Calculated properties

Sr₂AgSb₂ (C2/m, #12) was studied in r²SCAN+rVV10, where its interband ε2 (3 eV) equals 12 and its interband ε2 (5 eV) equals 6.7.

Within r2SCAN meta-GGA, SrSn₂ (P6₃mc, #186) is found to have an interband ε2 (0.5 eV) of 2.5, an interband ε2 (0.75 eV) of 3.2, an interband ε2 (1 eV) of 4.9, an interband ε2 (1.25 eV) of 6.0, an interband ε2 (1.5 eV) of 9.3 and an interband ε2 (2 eV) of 18.

Within r2SCAN meta-GGA, SrMgAgSn₂ (I4̄m2, #119) is found to have an interband ε2 (0.5 eV) of 8.7, an interband ε2 (0.75 eV) of 7.5, an interband ε2 (1 eV) of 9.5, an interband ε2 (1.25 eV) of 12, an interband ε2 (1.5 eV) of 20 and an interband ε2 (2 eV) of 16.

Within r2SCAN meta-GGA, Ti3AuC (Pm-3m) is found to have an interband ε2 (3 eV) of 21 and an interband ε2 (5 eV) of 8.2.

Within r²SCAN+rVV10, BaCaAs (I4/mmm, #139) is found to have an interband ε2 (3 eV) of 11 and an interband ε2 (5 eV) of 6.3.

Within r2SCAN meta-GGA, Ca₂LaMg (P4mm, #99) is found to have an interband ε2 (3 eV) of 5.0 and an interband ε2 (5 eV) of 2.7.

Within r2SCAN meta-GGA, Ag2Au3Sn2 (P-1) is found to have an interband ε2 (0.5 eV) of 53, an interband ε2 (0.75 eV) of 53, an interband ε2 (1 eV) of 43, an interband ε2 (1.25 eV) of 33, an interband ε2 (1.5 eV) of 29 and an interband ε2 (2 eV) of 22.

ScTiCoNi (F4̄3m, #216) was studied in r2SCAN meta-GGA, where its interband ε2 (3 eV) equals 16 and its interband ε2 (5 eV) equals 10.

Within r2SCAN meta-GGA, Sr₃Si₅ (Fdd2, #43) is found to have an interband ε2 (0.5 eV) of 35, an interband ε2 (0.75 eV) of 30, an interband ε2 (1 eV) of 18, an interband ε2 (1.25 eV) of 12, an interband ε2 (1.5 eV) of 15 and an interband ε2 (2 eV) of 12.

Ca₂Mg₂GeSi (P6̄m2, #187) was studied in r2SCAN meta-GGA, where its interband ε2 (0.5 eV) equals 0.30, its interband ε2 (0.75 eV) equals 1.7, its interband ε2 (1 eV) equals 2.5, its interband ε2 (1.25 eV) equals 2.6, its interband ε2 (1.5 eV) equals 6.2 and its interband ε2 (2 eV) equals 42.

Within r2SCAN meta-GGA, HfTi₂NiCu₂Al₃ (Amm2, #38) is found to have an interband ε2 (3 eV) of 16 and an interband ε2 (5 eV) of 9.6.

Sc3AgN (P4/mbm) was studied in r2SCAN meta-GGA, where its interband ε2 (3 eV) equals 7.4 and its interband ε2 (5 eV) equals 7.4.

Within r2SCAN meta-GGA, Sc4Pd2Zn (R-3m) is found to have an interband ε2 (0.5 eV) of 97, an interband ε2 (0.75 eV) of 57, an interband ε2 (1 eV) of 35, an interband ε2 (1.25 eV) of 21, an interband ε2 (1.5 eV) of 13 and an interband ε2 (2 eV) of 8.8.

Within r2SCAN meta-GGA, VW₆Mo (Cmmm, #65) is found to have an interband ε2 (0.5 eV) of 24, an interband ε2 (0.75 eV) of 25, an interband ε2 (1 eV) of 31, an interband ε2 (1.25 eV) of 34, an interband ε2 (1.5 eV) of 32 and an interband ε2 (2 eV) of 24.

Within r²SCAN+rVV10, InSb2Te (C2/m) is found to have an interband ε2 (0.5 eV) of 36, an interband ε2 (0.75 eV) of 38, an interband ε2 (1 eV) of 40, an interband ε2 (1.25 eV) of 58, an interband ε2 (1.5 eV) of 55 and an interband ε2 (2 eV) of 28.

Within r2SCAN meta-GGA, CaY2Rh9 (R-3m) is found to have an interband ε2 (0.5 eV) of 99, an interband ε2 (0.75 eV) of 71, an interband ε2 (1 eV) of 55, an interband ε2 (1.25 eV) of 47, an interband ε2 (1.5 eV) of 40 and an interband ε2 (2 eV) of 27.

Within r2SCAN meta-GGA, MgAg3 (I4/mmm) is found to have an interband ε2 (0.5 eV) of 40, an interband ε2 (0.75 eV) of 14, an interband ε2 (1 eV) of 5.2, an interband ε2 (1.25 eV) of 2.7, an interband ε2 (1.5 eV) of 1.6 and an interband ε2 (2 eV) of 0.74.

Zr₃NiIr₂Zn₂Al (Amm2, #38) was studied in r2SCAN meta-GGA, where its interband ε2 (3 eV) equals 15 and its interband ε2 (5 eV) equals 9.4.

Ni₂CoSe₆ (C2/m, #12) was studied in r²SCAN+rVV10, where its interband ε2 (0.5 eV) equals 21, its interband ε2 (0.75 eV) equals 21, its interband ε2 (1 eV) equals 26, its interband ε2 (1.25 eV) equals 29, its interband ε2 (1.5 eV) equals 24 and its interband ε2 (2 eV) equals 18.

Within r²SCAN+rVV10, Rb2CdGaSb2 (Ibam) is found to have an interband ε2 (3 eV) of 9.1 and an interband ε2 (5 eV) of 7.7.

Within r²SCAN+rVV10, Ag₂AuSbTe₄ (P2/m, #10) is found to have an interband ε2 (0.5 eV) of 42, an interband ε2 (0.75 eV) of 41, an interband ε2 (1 eV) of 42, an interband ε2 (1.25 eV) of 35, an interband ε2 (1.5 eV) of 27 and an interband ε2 (2 eV) of 27.

Sc2Pd5Ge (Pbam) was studied in r2SCAN meta-GGA, where its interband ε2 (3 eV) equals 15 and its interband ε2 (5 eV) equals 8.7.

Sr₂Au₃Ga (Fmmm, #69) was studied in r2SCAN meta-GGA, where its interband ε2 (3 eV) equals 3.8 and its interband ε2 (5 eV) equals 5.5.

BaCa₄Au₅ (P4/mmm, #123) was studied in r2SCAN meta-GGA, where its interband ε2 (3 eV) equals 6.7 and its interband ε2 (5 eV) equals 5.7.